Q: What does r2SCAN meta-GGA give for Ni3 Rb2 S4 (Fmmm, no. 69) (for T = 300 K)?
A: The median speed (heat carriers along the worst direction) is 1.2 km/s and the median lifetime (heat carriers along the worst direction) is 13 ps.

Task: estimate the r2SCAN meta-GGA result for LuCuO3 (Pnma) (at 600 K).
Answer: median speed (heat carriers along the worst direction) 1.9 km/s and median lifetime (heat carriers along the worst direction) 6.3 ps